DFT results

* Eu4SSe2Te [Cmmm, orthorhombic]: r²SCAN E_f -2.3 eV atom⁻¹
* Ba3HfTi2O9 [P-3m1]: r2SCAN+D3(BJ)-ATM E_f -3.5 eV atom⁻¹
* AsB2KO6 [R-3, rhombohedral]: SevenNet-l3i5 (machine-learned potential) E_f -1.9 eV atom⁻¹
* AgGaO4Sn [I-4, tetragonal]: PBEsol E_f -1.2 eV atom⁻¹
* GaInOs [I4mm, tetragonal]: RPA@r2SCAN E_f 0.1 eV atom⁻¹
* Al4GaInN6 [Cm, monoclinic]: PET-OMAD-S (machine-learned potential) E_f -1.1 eV atom⁻¹
* Ti2Rh2AsP [P-4m2]: PBEsol E_f -1.0 eV atom⁻¹
* stannite CdCu2GeTe4: HSE06 E_f -0.3 eV atom⁻¹